r²SCAN ΔSCF on r²SCAN+rVV10 geometries gives a surface Si atom (bonded to 3 N, and to Cl of the adsorbate; 0.4 Å above the adsorbate-free surface's top heavy atom) beside reacted HCl (split into Cl (on Si) and H (on N)) on β-Si3N4 (10-10) surface without adsorbates (adsorbed at a surface density of 0.76 × 10¹⁴ per cm²) (remark: its lab check passed, but had no case like this; other products may be lower) a Si 2p3/2 core ionization energy (relative to the vacuum level of the surface with no adsorbate, calibrated using one experimental peak) of 108.09 eV, a ΔBE(Si 2p3/2) vs. the substrate peak of 0.70 eV, an initial-state component of the Si 2p3/2 binding energy shift with respect to the substrate line of 0.56 eV and a final-state relaxation term in BE(Si 2p3/2) − BE(substrate Si 2p3/2) of 0.14 eV.